FeMgClBr3, ultrathin sheet by DFT-PBEsol => N(E) within ~0.2 eV of EF 0.669 states/eV per atom, DOS spin polarization near EF -100 %, maximum site-projected spin moment 3.455 Bohr magnetons
NbN (Fm-3m) by revPBE => N(E) within ~0.2 eV of EF 0.477 states/eV per atom, mean magnitude of the group velocity on the Fermi surface 8.534 10⁵ m/s
NiGa2O4 (I4/mmm) by DFT-r2SCAN => N(E) within ~0.2 eV of EF 0.129 states/eV per atom, DOS spin polarization near EF 63.25 %, maximum site-projected spin moment 1.409 Bohr magnetons
Co3LaSi2 (P6/mmm) by LAK (remark: doubtful) => N(E) within ~0.2 eV of EF 0.402 states/eV per atom
Pt2NiGe2 (Amm2), -0.5% uniaxial strain along [100] by DFT-r2SCAN => N(E) within ~0.2 eV of EF 0.414 states/eV per atom
Ni2Pt2CoSi4 (P3m1), +1% strain along the [0001] axis, no transverse cell relaxation by DFT-PBE => N(E) within ~0.2 eV of EF 0.494 states/eV per atom, strain energy 0.627 meV/atom, uniaxial stress (tension positive) 1.485 GPa
ordered CoNiSi0.5Ge0.5 (P-6m2), under 4 GPa pressure by DFT-r2SCAN => N(E) within ~0.2 eV of EF 0.695 states/eV per atom
NiSi2 (Fm-3m) by DFT-r2SCAN => N(E) within ~0.2 eV of EF 0.276 states/eV per atom, mean magnitude of the group velocity on the Fermi surface 6.867 10⁵ m/s
VTaN2 (P4/mmm), constrained to the TaNbN2 lattice by DFT (LDA) (remark: doubtful) => N(E) within ~0.2 eV of EF 0.811 states/eV per atom
Pt5Pd (P-6m2) by LAK => N(E) within ~0.2 eV of EF 1.719 states/eV per atom
Pt2Li (Fd-3m) by WC => N(E) within ~0.2 eV of EF 0.385 states/eV per atom
HfTiSiGe (Pm) by PW91 => N(E) within ~0.2 eV of EF 0.338 states/eV per atom
AlPb2 (I4/mmm), constrained to the Sn2Al lattice by DFT-PBE => N(E) within ~0.2 eV of EF 0.579 states/eV per atom
MnFe2 (I4/mmm), [110] axis strained uniaxially by -3% by LAK => N(E) within ~0.2 eV of EF 0.746 states/eV per atom, mean magnitude of the group velocity on the Fermi surface 4.090 10⁵ m/s, DOS spin polarization near EF -63.42 %, maximum site-projected spin moment 3.732 Bohr magnetons
A15 Nb3Ge (Pm-3n) by DFT-PBE => N(E) within ~0.2 eV of EF 1.375 states/eV per atom
Co3PtGe2Si2 (Pm), [001] axis strained uniaxially by -1% by WC => N(E) within ~0.2 eV of EF 0.434 states/eV per atom
Fe3CoMn3 (Cm), +1% biaxial strain in the (100) plane, other dimensions held by DFT (LDA) (remark: doubtful) => N(E) within ~0.2 eV of EF 1.560 states/eV per atom
V2O5 (Cmmm), on the lattice of Ta2O5 by DFT-PBEsol => N(E) within ~0.2 eV of EF 0.321 states/eV per atom
cubic Al3Ti by DFT-r2SCAN => N(E) within ~0.2 eV of EF 0.544 states/eV per atom, Hill-averaged shear modulus GH 78.88 GPa, aggregate Young's modulus Y (VRH) 192.9 GPa, elastic constant C11 205.6 GPa, elastic constant C12 71.05 GPa, elastic constant C44 87.73 GPa [experimental value: Al3Ti (D0_22, I4/mmm): Young's modulus = 215.7 GPa; Al3Ti (tI8, I4/mmm): shear modulus = 93 GPa (polycrystal, average of single-crystal constants)]
Mg3CuO4 (Pm-3m), -1% biaxial strain in the (001) plane by DFT-PBEsol => N(E) within ~0.2 eV of EF 0.169 states/eV per atom, strain energy 2.195 meV/atom, average in-plane stress (tensile positive) -3.429 GPa
Ag3Pt (Cmmm), constrained to the CoAg3 lattice by PW91 => N(E) within ~0.2 eV of EF 0.317 states/eV per atom, mean magnitude of the group velocity on the Fermi surface 9.804 10⁵ m/s
CoCuSi2 (Pmn21) by DFT-PBE => N(E) within ~0.2 eV of EF 0.395 states/eV per atom
ZrSeTe (R3m), on the lattice of MoSeTe by DFT (LDA) => N(E) within ~0.2 eV of EF 0.854 states/eV per atom, mean magnitude of the group velocity on the Fermi surface 3.193 10⁵ m/s
WVTaN3 (Amm2), under 3 GPa pressure by DFT-PBEsol => N(E) within ~0.2 eV of EF 0.394 states/eV per atom